Calculations on atomic B adsorbate/Rh(211) system with r²SCAN+rVV10//rev-vdW-DF2 (remark: the same calculation in rev-vdW-DF2 missed its lab check; the slab's lower magnetic state isn't used) yield a formation energy ΔE_f with respect to gaseous BH3 and H2 of -2.36 eV. Calculations on CH2C(CH2)N adsorbed on Ni/Si-terminated NiSi(111) precovered with 13.0 Si per nm² (1.16 nm² cell) with rev-vdW-DF2 (remark: this method missed its lab check on clean surfaces) yield a formation energy w.r.t. CH4(g) + NH3(g) + H2(g) of 2.37 eV. Calculations on CH2CNC adsorbed on Ir(111) with rev-vdW-DF2 (remark: this method missed its lab check) yield a formation energy w.r.t. CH4(g) + NH3(g) + H2(g) of 4.14 eV. With r²SCAN+rVV10//rev-vdW-DF2, we obtain for SiFCH3 adsorbed on Si/Ti-terminated Ti5Si3(0001) (remark: the same calculation in rev-vdW-DF2 missed its lab check; run without spin, with rev-vdW-DF2's change with spin added; the program warned about an electronic state) a ΔE_form (ref. CH4(g), SiH4(g), HF(g), H2(g)) of -2.40 eV. Calculations on the MoO(C2H4)Cl3/Mo(110) adsorption system with rev-vdW-DF2 (remark: this method missed its lab check; some starts fell apart, so it may be short-lived) yield a formation energy with Mo(s), CH4(g), HCl(g), H2O(g) and H2(g) as reference species of -4.37 eV. Calculations on COOH adsorbed on Si-terminated NbSi2(10-12) with rev-vdW-DF2 (remark: this method missed its lab check) yield a formation energy w.r.t. H2O(g) + CH4(g) + H2(g) of 1.22 eV. Calculations on chain-C6 adsorbed on Si-terminated C54-TiSi2(111) (chain-C6: a chain of bare carbon atoms) with RPBE//rev-vdW-DF2 (remark: the same calculation in rev-vdW-DF2 missed its lab check; the surface itself rearranges) yield a formation energy ΔE_f with respect to gaseous CH4 and H2 of 11.86 eV. Calculations on interstitial C near the interface of SiO2 on the polar faces of 4H-SiC (2.4 Å into the 4H-SiC from interface 2, the C face, (000-1), of 4H-SiC against SiO2, bonded to 2 C at charge +2, bonded to 2 C + 2 Si at charge -2, Fermi level at the VBM of 4H-SiC, against graphite) with HISS (remark: one site in one model; not checked against measurements) yield an E_f (q = +2) of 0.44 eV, an E_f (q = +1) of 1.76 eV, an E_f (q = 0) of 3.40 eV, an E_f (q = -1) of 6.59 eV and an E_f (q = -2) of 10.27 eV.